crystal & symmetry & system & method & remark & maximum site-projected spin moment [Bohr magnetons] \\
\hline
Ti$_2$La$_2$SiO$_9$ & C2/m, monoclinic & Ti-site In (site 1 of 2), substituted fraction x = 1/4 & AM05 & - & 0.175 \\
MnCuBr$_6$ & C2/m, monoclinic & - & HSE06 hybrid DFT & doubtful & 3.650 \\
V$_2$Ca$_3$O$_8$ & C2/m, monoclinic & Ca-site Te (site 2 of 2), substituted fraction x = 1/12 & r2SCAN+rVV10 & doubtful: differences from other cells or methods may come from unequal k-meshes, smearings or other settings & 0.386 \\
NiBa$_3$N$_2$O & P4/mmm, tetragonal & N-site P, substituted fraction x = 1/8 & B3LYP & doubtful & 1.133 \\
2H-SnS$_2$ & P$\bar{3}$m1, trigonal & Sn-site Cr, substituted fraction x = 1/9 & EV93 & - & 2.711 \\
V$_3$PO$_7$ & - & film with its surfaces parallel to the (11$\bar{2}$0) planes, ~8 Å thick, indexed on the ordered crystal's axes, outermost V replaced by Ti & GGA-PBEsol & - & 2.050 \\
FeCaO$_2$Cl & C2/m, monoclinic & (100)-oriented surface, 9.4 Å thick film & r2SCAN meta-GGA & not the ground state & 3.923 \\
RhZnF$_6$ & R$\bar{3}$, rhombohedral & (10$\bar{1}$0)-oriented surface, 7.2 Å thick film & r2SCAN meta-GGA & - & 0.629 \\
CuGd$_2$S$_2$Te$_2$O$_{14}$ & P$\bar{1}$, triclinic & - & GGA-PBEsol & - & 6.871 \\
FeLiO$_3$ & P1, triclinic & - & vdW-DF-cx & not the ground state & 2.233 \\
HgCuF$_5$ & P$\bar{1}$, triclinic & - & r2SCAN meta-GGA & - & 1.056 \\
TiLiRb$_2$Cl$_6$ & P$\bar{3}$m1, trigonal & - & DFT-LDA & - & 0.874 \\
CuMg$_5$O$_6$ & C2/m, monoclinic & - & PBEsol+U & - & 0.737 \\
scheelite WSrO$_4$ & - & Sr-site Lu, 25% Lu substitution & DD-PBE0 & doubtful: differences from other cells or methods may come from unequal k-meshes, smearings or other settings & 0.697 \\
Ir$_3$Fe & Pm$\bar{3}$m, cubic & - & r2SCAN meta-GGA & doubtful & 3.276 \\
NiSrBaF$_6$ & P3m1, trigonal & - & DD-PBE0 & - & 1.818 \\